Calculated properties

substitutional Sb on one Al site 4.0 Å below the Al-terminated Al₃Ti(110) surface by rev-vdW-DF2 -> height of Sb above the clean surface's top atoms -3.93 Å, displacement of Sb from the lattice site 0.04 Å, distance from Sb to the nearest Ti 2.70 Å, distance from Sb to the nearest Al 2.95 Å, Bader charge of Sb -1.20 e, largest displacement of a host atom 0.11 Å
Sb in place of one Pt atom 4.0 Å below the Si-terminated PtSi(011) surface, axes b < a < c by rev-vdW-DF2 (remark: metastable, as a structure with a displaced host atom lies lower) -> height of Sb above the clean surface's top atoms -3.87 Å, displacement of Sb from the lattice site 0.19 Å, distance from Sb to the nearest Si 2.60 Å, distance from Sb to the nearest Pt 2.84 Å, Bader charge of Sb 0.31 e, largest displacement of a host atom 0.35 Å
single Sb_Al defect in the first atomic layer of CoAl(110) (Al/Co termination) by rev-vdW-DF2 -> height of Sb above the clean surface's top atoms 0.43 Å, displacement of Sb from the lattice site 0.43 Å, distance from Sb to the nearest Co 2.53 Å, distance from Sb to the nearest Al 2.92 Å, Bader charge of Sb -0.02 e, largest displacement of a host atom 0.06 Å
Sb substituting for one Al atom at a depth of 4.7 Å in Al-terminated θ-CuAl₂(001) by rev-vdW-DF2 -> height of Sb above the clean surface's top atoms -4.64 Å, displacement of Sb from the lattice site 0.13 Å, distance from Sb to the nearest Cu 2.67 Å, distance from Sb to the nearest Al 2.76 Å, Bader charge of Sb -0.51 e, largest displacement of a host atom 0.18 Å
Sb in place of one Cu atom 3.7 Å below the Cu(110) surface by rev-vdW-DF2 -> height of Sb above the clean surface's top atoms -3.65 Å, displacement of Sb from the lattice site 0.09 Å, distance from Sb to the nearest Cu 2.61 Å, Bader charge of Sb 0.16 e, largest displacement of a host atom 0.25 Å
Sb substituting for one Rh atom 4.5 Å beneath the stepped Rh(211) surface by rev-vdW-DF2 -> height of Sb above the clean surface's top atoms -4.52 Å, displacement of Sb from the lattice site 0.02 Å, distance from Sb to the nearest Rh 2.72 Å, Bader charge of Sb 0.73 e, largest displacement of a host atom 0.08 Å
Sb in place of one Si atom 0.3 Å below the Ni/Si-terminated NiSi(111) surface, axes b < a < c by rev-vdW-DF2 -> height of Sb above the clean surface's top atoms 0.29 Å, displacement of Sb from the lattice site 0.59 Å, distance from Sb to the nearest Ni 2.50 Å, distance from Sb to the nearest Si 2.74 Å, Bader charge of Sb 0.20 e, largest displacement of a host atom 0.14 Å
Sb_Mo defect 2.1 Å below the Mo(110) surface by rev-vdW-DF2 -> height of Sb above the clean surface's top atoms -2.12 Å, displacement of Sb from the lattice site 0.00 Å, distance from Sb to the nearest Mo 2.77 Å, Bader charge of Sb -0.28 e, largest displacement of a host atom 0.13 Å
Sb_Pd defect 1.9 Å below the Pd(100) surface by rev-vdW-DF2 -> height of Sb above the clean surface's top atoms -1.82 Å, displacement of Sb from the lattice site 0.11 Å, distance from Sb to the nearest Pd 2.75 Å, Bader charge of Sb 0.83 e, largest displacement of a host atom 0.09 Å
Sb in place of one Nb atom 0.7 Å below the Si-terminated NbSi2(10-12) surface, Sb relaxes off the site by rev-vdW-DF2 -> height of Sb above the clean surface's top atoms 1.14 Å, displacement of Sb from the lattice site 2.38 Å, distance from Sb to the nearest Si 2.64 Å, distance from Sb to the nearest Nb 3.00 Å, Bader charge of Sb -0.02 e, largest displacement of a host atom 0.84 Å
substitutional Sb (Ru site, 2.2 Å deep) in Ru/Si-terminated RuSi(110) (CsCl prototype) by rev-vdW-DF2 (remark: metastable, as a structure with a displaced host atom lies over 1 eV lower) -> height of Sb above the clean surface's top atoms -1.91 Å, displacement of Sb from the lattice site 0.30 Å, distance from Sb to the nearest Ru 2.67 Å, distance from Sb to the nearest Si 2.70 Å, Bader charge of Sb 0.31 e, largest displacement of a host atom 0.61 Å
Sb in place of one Si atom in the top plane of the Si-terminated tetragonal WSi2(112) surface by rev-vdW-DF2 -> height of Sb above the clean surface's top atoms 0.58 Å, displacement of Sb from the lattice site 0.59 Å, distance from Sb to the nearest Si 2.74 Å, distance from Sb to the nearest W 2.86 Å, Bader charge of Sb 0.10 e, largest displacement of a host atom 0.20 Å
Sb substituting for one Rh atom at a depth of 4.3 Å in Al/Rh-terminated RhAl(110) by rev-vdW-DF2 -> height of Sb above the clean surface's top atoms -4.15 Å, displacement of Sb from the lattice site 0.19 Å, distance from Sb to the nearest Al 2.73 Å, distance from Sb to the nearest Rh 2.82 Å, Bader charge of Sb -0.63 e, largest displacement of a host atom 0.32 Å
Sb in place of one Ir atom 0.8 Å below the Si-terminated IrSi(011) surface, axes b < a < c, Sb relaxes off the site by rev-vdW-DF2 (remark: metastable, as the impurity lies lower away from the site) -> height of Sb above the clean surface's top atoms 0.91 Å, displacement of Sb from the lattice site 1.92 Å, distance from Sb to the nearest Ir 2.63 Å, distance from Sb to the nearest Si 2.87 Å, Bader charge of Sb 0.36 e, largest displacement of a host atom 0.22 Å
Sb in place of one Ir atom in the top plane of the stepped Ir(211) surface by rev-vdW-DF2 -> height of Sb above the clean surface's top atoms 0.34 Å, displacement of Sb from the lattice site 0.38 Å, distance from Sb to the nearest Ir 2.79 Å, Bader charge of Sb 0.55 e, largest displacement of a host atom 0.09 Å
antimony substituted for one aluminum atom 5.5 Å beneath the aluminum-terminated (110) surface of gamma TiAl, hkl relative to the axes of the 4-atom unit cell by rev-vdW-DF2 -> height of Sb above the clean surface's top atoms -5.50 Å, displacement of Sb from the lattice site 0.04 Å, distance from Sb to the nearest Al 2.85 Å, distance from Sb to the nearest Ti 2.87 Å, Bader charge of Sb -1.56 e, largest displacement of a host atom 0.13 Å
Sb in place of one Co atom 4.0 Å below the ferromagnetic Co(0001) surface by rev-vdW-DF2 -> height of Sb above the clean surface's top atoms -3.91 Å, displacement of Sb from the lattice site 0.06 Å, distance from Sb to the nearest Co 2.55 Å, Bader charge of Sb 0.25 e, change in the slab's magnetic moment -3.2 μB, largest displacement of a host atom 0.17 Å